## ordered ZnTe0.75Se0.25 (P-43m), Te_Zn–Zn_Te double antisite, charge: 0
r²SCAN+rVV10 results
ΔE for site exchange of a nearby atom pair: 5.27 eV

## wurtzite gallium mononitride, (B_Ga + F_i) complex
DFT-r2SCAN results
remark: B_Ga–F_i can rearrange into a lower defect
(0/−) acceptor level above the valence band: 1.33 eV

## rubidium tetraperoxotantalate (Rb3Ta(O2)4) (I-42m), (001) surface plane, terminated by a half layer of Rb over 2 O
DFT-r2SCAN results
offset of occupied surface levels above the VB edge: 0.13 eV
depth of empty surface states below the conduction band minimum: 0.16 eV
average surface stress (f_xx + f_yy)/2 (positive in tension): 0.4 N/m

## BeSeO3·H2O (P212121), N on O's site, site 4a at 0.09 0.09 0.08, in the growth that favours it most
r²SCAN with HSE06 band edges results
ΔE_f(q = +1) with the Fermi energy at the VBM: 3.95 eV
ΔE_f(q = 0) with the Fermi energy at the VBM: 4.36 eV
ΔE_f(q = -1) with the Fermi energy at the VBM: 6.66 eV

## Y4PtS2 (Cmcm), (011) surface, ending in Y (out of YS) over S (out of YS) and Y
DFT-r2SCAN results
average surface stress (f_xx + f_yy)/2 (positive in tension): 0.0 N/m

## ordered LiTa0.125Nb0.875O3 (R3), Li_Ta
DFT-HSE06 results
(4+/3+) transition level above the valence band: 0.21 eV
(4+/3+) transition level below the conduction band: 4.92 eV
(3+/2+) triple donor level above the valence band: 0.77 eV
(3+/2+) triple donor level below the conduction band: 4.35 eV
(2+/+) double donor level above the valence band: 1.15 eV
(2+/+) double donor level below the conduction band: 3.98 eV

## ordered CdSn0.5Si0.5As2 (I-4), P_Si
DFT-HSE06 results
(+/0) donor level above the valence band: 0.91 eV
(+/0) donor level below the conduction band: 0.00 eV

## Ba2GaGeN (P21/m), V_Ge, in the growth that favours it most
r²SCAN+rVV10 with HSE06 band edges results
remark: further charges may be stable
defect formation energy at mid-gap: 0.75 eV